Computed values

* Pd5AuIn2 (space group I4/mmm), neutral Pd vacancy (next to 2 Au, 4 In and 6 Pd), 32-atom cell: vdW-DF2 density of states N(E) averaged over approximately EF ± 0.4 eV 0.420 states/eV per atom
* HfNb2TiO8 (space group Cmm2): DFT-HSE06 density of states N(E) averaged over approximately EF ± 0.4 eV 0.110 states/eV per atom, spin polarisation near the Fermi level 83.46 %, maximum spin magnetic moment on a single atom 0.751 μ_B
* La5Co2Te (space group Fmmm): DFT (LDA) density of states N(E) averaged over approximately EF ± 0.4 eV 1.031 states/eV per atom
* Mg2Pt4AlSi3 (space group P-4m2): optB86b-vdW density of states N(E) averaged over approximately EF ± 0.4 eV 0.405 states/eV per atom
* HfZrN2 (space group P-6m2): v2-sregTM density of states N(E) averaged over approximately EF ± 0.4 eV 0.256 states/eV per atom
* C49 TiSi2 (space group Cmcm), neutral Ti vacancy, 30-atom cell: OFR2 density of states N(E) averaged over approximately EF ± 0.4 eV 0.284 states/eV per atom
* TaMoS4 (space group P1), neutral vacant tantalum site, 36 atoms/cell: HSE06+D3(BJ) density of states N(E) averaged over approximately EF ± 0.4 eV 0.347 states/eV per atom
* A15 Zr3Au: DFT-PBEsol density of states N(E) averaged over approximately EF ± 0.4 eV 1.035 states/eV per atom
* Ti5IrGa2 (space group I4/mmm), neutral gallium-on-titanium antisite (next to 2 Ga, 4 Ir and 8 Ti), 32 atoms/cell: r2SCAN+SOC density of states N(E) averaged over approximately EF ± 0.4 eV 0.786 states/eV per atom
* MgYSc4 (space group P4/mmm), lanthanum substitutional on yttrium, on 1 of 4 sublattice sites: DFT-HSE06 density of states N(E) averaged over approximately EF ± 0.4 eV 1.143 states/eV per atom
* Y2Pt9Ag (space group P4/mmm), neutral vacant platinum site (site 4 of 4), 24 atoms/cell: r2SCAN+rVV10 density of states N(E) averaged over approximately EF ± 0.4 eV 0.728 states/eV per atom
* Y2Pd4GaGe3 (space group C222): BEEF-vdW density of states N(E) averaged over approximately EF ± 0.4 eV 0.510 states/eV per atom
* Ti5Se4 (space group I4/m): DFT (LDA) density of states N(E) averaged over approximately EF ± 0.4 eV 0.750 states/eV per atom
* YGaAl2 (space group P4/mmm): AM05 density of states N(E) averaged over approximately EF ± 0.4 eV 0.351 states/eV per atom
* ScZrCu10 (space group Pmmm), neutral B interstitial, 24-atom cell: r2SCAN+SOC density of states N(E) averaged over approximately EF ± 0.4 eV 0.523 states/eV per atom
* TaNbCAs (space group P-3m1): DFT-PBEsol density of states N(E) averaged over approximately EF ± 0.4 eV 0.340 states/eV per atom
* In4AsSb3 (space group P-1), P substituting for As, 1 in 4: DFT-r2SCAN density of states N(E) averaged over approximately EF ± 0.4 eV 0.517 states/eV per atom
* Sc15TaPt4Pd8Zn4 (space group R3m): r2SCAN+D3(BJ) density of states N(E) averaged over approximately EF ± 0.4 eV 0.676 states/eV per atom
* Ta5Ni4P4 (space group P-1): mBEEF density of states N(E) averaged over approximately EF ± 0.4 eV 0.385 states/eV per atom
* L12 VPt3, magnesium substitutional on platinum, Mg doping level: 16.7%: DFT-r2SCAN density of states N(E) averaged over approximately EF ± 0.4 eV 0.742 states/eV per atom, spin polarisation near the Fermi level 78.38 %, net spin magnetic moment per cell 4.279 μ_B, maximum spin magnetic moment on a single atom 2.162 μ_B
* CrNi6Sb (space group P4/mmm), neutral hydrogen interstitial, 32 atoms/cell: DFT-PBEsol density of states N(E) averaged over approximately EF ± 0.4 eV 0.992 states/eV per atom, spin polarisation near the Fermi level 36.27 %, net spin magnetic moment per cell 10.05 μ_B, maximum spin magnetic moment on a single atom 1.977 μ_B
* Nb3B2 (space group P4/mbm), bromine substitutional on boron, on 1 of 12 sublattice sites: DFT-HSE06 density of states N(E) averaged over approximately EF ± 0.4 eV 0.246 states/eV per atom
* Sc9In3N2 (space group P-3m1), lead substitutional on indium (site 2 of 2), on 1 of 6 sublattice sites: BEEF-vdW density of states N(E) averaged over approximately EF ± 0.4 eV 0.867 states/eV per atom
* Sr4MoVO8 (space group Cmmm): r2SCAN+D3(BJ)-ATM density of states N(E) averaged over approximately EF ± 0.4 eV 0.223 states/eV per atom, spin polarisation near the Fermi level 82.81 %, maximum spin magnetic moment on a single atom 1.230 μ_B
* VB (space group Pnma): DFT-PBEsol density of states N(E) averaged over approximately EF ± 0.4 eV 0.299 states/eV per atom, Voigt–Reuss–Hill shear modulus 249.1 GPa, VRH Young's modulus 580.5 GPa, isotropic Poisson ratio (VRH) 0.165, polycrystalline longitudinal sound velocity 10.37 km s⁻¹, S-wave velocity of the polycrystalline material 6.568 km s⁻¹
* ZrWMo2S8 (space group P-6m2), neutral vacant molybdenum site, 36 atoms/cell: r2SCAN+SOC density of states N(E) averaged over approximately EF ± 0.4 eV 0.167 states/eV per atom
* IrPtGe (space group F-43m), Cu substituting for Pt, 1 in 8: DFT-HSE06 density of states N(E) averaged over approximately EF ± 0.4 eV 0.268 states/eV per atom
* UNi4Zn (space group F-43m), hafnium substitutional on uranium, on 1 of 4 sublattice sites: r2SCAN+SOC density of states N(E) averaged over approximately EF ± 0.4 eV 1.012 states/eV per atom
* TaRhCu2 (space group I-4m2), neutral Cu vacancy (site 1 of 2), 36-atom cell: r2SCAN+SOC density of states N(E) averaged over approximately EF ± 0.4 eV 0.477 states/eV per atom
* CaZnSi (space group P63/mmc), neutral Si vacancy, 24-atom cell: DFT-HSE06 density of states N(E) averaged over approximately EF ± 0.4 eV 0.290 states/eV per atom
* Y6SiS5 (space group C2/m), bismuth substitutional on yttrium (site 1 of 2), on 1 of 18 sublattice sites: HISS density of states N(E) averaged over approximately EF ± 0.4 eV 0.281 states/eV per atom
* Hf3ZrC4 (space group Pm-3m), neutral vacant carbon site (next to 4 Hf and 2 Zr), 32 atoms/cell: DFT-r2SCAN density of states N(E) averaged over approximately EF ± 0.4 eV 0.173 states/eV per atom